Calculated properties

DFT (r2SCAN) gives Fr<sub>2</sub>PbCl<sub>6</sub> (Fm-3m) a r2SCAN gap without the coupling of 1.69 eV.
DFT (r2SCAN) predicts that Rb<sub>2</sub>PtClF<sub>3</sub> (Amm2) has a r2SCAN gap without the coupling of 2.51 eV.